compound; symmetry; theory; result
NiAuF6 (nickel gold fluoride); C2/c; r2SCAN+U; "avg. Bader vol. (Ni) 8.5 Å³; avg. Bader vol. (Au) 13.1 Å³; avg. Bader vol. (F) 12.7 Å³"
V6Ru5Rh intermetallic; C2/m; DFT (r2SCAN); "avg. Bader vol. (V) 9.4 Å³; avg. Bader vol. (Ru) 17.5 Å³; avg. Bader vol. (Rh) 17.6 Å³"
NiSrIO6; C2; DFT (r2SCAN); "avg. Bader vol. (Sr) 17.6 Å³; avg. Bader vol. (Ni) 7.6 Å³; avg. Bader vol. (I) 8.6 Å³; avg. Bader vol. (O) 14.5 Å³"
CrBiO4Cl; C2/m; DFT (r2SCAN); "avg. Bader vol. (Bi) 17.3 Å³; avg. Bader vol. (Cr) 7.2 Å³; avg. Bader vol. (Cl) 29.2 Å³; avg. Bader vol. (O) 16.1 Å³"
L12 LuPt3; Pm-3m; DFT (r2SCAN); "avg. Bader vol. (Lu) 11.8 Å³; avg. Bader vol. (Pt) 18.2 Å³"
Ba2PdGe3 (barium palladium germanide); Fmmm; DFT (r2SCAN); "avg. Bader vol. (Ba) 27.9 Å³; avg. Bader vol. (Pd) 26.8 Å³; avg. Bader vol. (Ge) 26.8 Å³"
CaSn2I6 (calcium tin iodide); R-3m; r2SCAN+rVV10; "avg. Bader vol. (Ca) 14.5 Å³; avg. Bader vol. (Sn) 25.1 Å³; avg. Bader vol. (I) 49.7 Å³"
Sn3Ge; P-4m2; DFT (r2SCAN); "avg. Bader vol. (Sn) 33.0 Å³; avg. Bader vol. (Ge) 29.2 Å³"
Gd3YV4O16 (gadolinium yttrium vanadium oxide); C222; DFT (r2SCAN); "avg. Bader vol. (Gd) 13.9 Å³; avg. Bader vol. (Y) 12.1 Å³; avg. Bader vol. (V) 7.4 Å³; avg. Bader vol. (O) 15.2 Å³"
Fe3Si; Fm-3m; DFT (r2SCAN); "avg. Bader vol. (Fe) 10.6 Å³; avg. Bader vol. (Si) 12.5 Å³"
CuLaGeF; P4/nmm; DFT (r2SCAN); "avg. Bader vol. (La) 20.4 Å³; avg. Bader vol. (Cu) 14.2 Å³; avg. Bader vol. (Ge) 22.9 Å³; avg. Bader vol. (F) 13.2 Å³"
PbRb2Cl2F4; I4/mmm; r2SCAN+rVV10; "avg. Bader vol. (Rb) 28.0 Å³; avg. Bader vol. (Pb) 14.0 Å³; avg. Bader vol. (Cl) 36.5 Å³; avg. Bader vol. (F) 17.4 Å³"
TiSbS3; Pnma; r2SCAN+rVV10; "avg. Bader vol. (Ti) 9.6 Å³; avg. Bader vol. (Sb) 22.1 Å³; avg. Bader vol. (S) 24.8 Å³"
Ca8PdSn2 intermetallic; C2/m; DFT (r2SCAN); "avg. Bader vol. (Ca) 18.9 Å³; avg. Bader vol. (Pd) 67.8 Å³; avg. Bader vol. (Sn) 63.0 Å³"
Sr2PdPt3In4; P-4m2; DFT (r2SCAN); "avg. Bader vol. (Sr) 19.7 Å³; avg. Bader vol. (Pd) 23.4 Å³; avg. Bader vol. (Pt) 29.5 Å³; avg. Bader vol. (In) 20.7 Å³"
FeNi2Rh intermetallic; I4/mmm; DFT (r2SCAN); "avg. Bader vol. (Fe) 10.1 Å³; avg. Bader vol. (Ni) 11.1 Å³; avg. Bader vol. (Rh) 15.1 Å³"